Formula; Symmetry; Functional; Result
Rb3Pu3SbSe8; R-3m; r²SCAN+rVV10; "magnetisation μ_0M 0.33 T; Fermi-level spin polarization 100 %"
TaW₅Mo₂; Pbam, #55; r²SCAN; worst-axis ρ_0λ 11.0 ×10⁻¹⁶ Ω m²